Simulation summary

## BiAlO3 [Pcca, orthorhombic], (001) surface, 4.9 Å thin film
DFT (LDA) results
calculated band gap E_g: 2.2 eV

## Ti3TaNb, (110)-oriented slab, thickness t ≈ 10 Å (ordered-cell indices)
OFR2 results
calculated band gap E_g: 0.0 eV

## YIrSn [Pnma, orthorhombic], (001) surface, 15.9 Å thin film
DFT-HSE06 results
calculated band gap E_g: 0.0 eV

## LaY4Au5, (110) film, about 10 Å thick, with Ni for the outermost Au
HSEsol results
calculated band gap E_g: 0.0 eV

## MgSc2N [P6_3/mmc, hexagonal]
GAM results
calculated band gap E_g: 0.0 eV

## Mg2ZnN2 [C2/m, monoclinic]
HISS results
calculated band gap E_g: 2.4 eV

## Mo2C (dimolybdenum carbide) [Pnnm, orthorhombic], (010) surface, 5.2 Å thin film
DFT-HSE06 results
calculated band gap E_g: 0.0 eV
experimental value: bulk MoC0.5 (alloy, β, hexagonal, P63/mmc): band gap 0 eV (a metal, no gap)

## Ag2GaAl6 [C2/m, monoclinic]
WC results
calculated band gap E_g: 0.0 eV

## Rh2Pd [P-3m1, trigonal], (0001) surface, 19.8 Å thin film
HISS+SOC results
calculated band gap E_g: 0.0 eV

## Ta2Mo2C3 [C2/m, monoclinic], (010) surface, 7.7 Å thin film
AM05 results
calculated band gap E_g: 0.0 eV

## Hf4C2AsSe [P-6m2], (11-20) surface, 8.5 Å film
r2SCAN+SOC results
calculated band gap E_g: 0.0 eV

## Zr2NiAsP [P63/mmc], (11-20) surface, 7.6 Å film
DFT-HSE06 results
calculated band gap E_g: 0.0 eV

## Hf4GeSi [P4/mcc, tetragonal], (101) surface, 10.2 Å thin film
DFT-HSE06 results
calculated band gap E_g: 0.0 eV

## Hf5Se4 [I4/m, tetragonal], (110) surface, 21.9 Å thin film
DFT-HSE06 results
calculated band gap E_g: 0.0 eV

## K3InBr4 [I4/mmm, tetragonal], (100) surface, 9.8 Å thin film
r2SCAN+D3(BJ)-ATM results
calculated band gap E_g: 2.9 eV

## Zr2TiSe6 [P-31m, trigonal]
HSE06+D3 results
calculated band gap E_g: 0.7 eV

## Hf3Co2Zn3 [P-62m, hexagonal], (10-10) surface, 17.4 Å thin film
vdW-DF3-opt1 results
calculated band gap E_g: 0.0 eV

## Y3Si, (010) film, about 14 Å thick, with Sc for the outermost Y
DFT-HSE06 results
calculated band gap E_g: 0.0 eV

## FeCo5Zn2 [I4/mmm], (100) surface, 3.9 Å film
PBEsol+DMFT results
calculated band gap E_g: 0.0 eV

## NbMoSe2Te2 [Cm, monoclinic], 2D sheet, thickness of 2 layers
rev-vdW-DF2 results
calculated band gap E_g: 0.0 eV

## Y3RhAl3Sn2 [P-62m], (10-10) surface, 12.4 Å film
DFT-r2SCAN results
calculated band gap E_g: 0.0 eV

## IrCo3Ni [R3m, rhombohedral]
PBEsol+DMFT results
calculated band gap E_g: 0.0 eV

## BaIrRhB2 [I-4m2, tetragonal], (100) surface, 7.8 Å thin film
DFT-r2SCAN results
calculated band gap E_g: 0.0 eV

## CaTiSb2 [R3m, rhombohedral], (11-20) surface, 4.0 Å thin film
DFT-r2SCAN results
calculated band gap E_g: 0.8 eV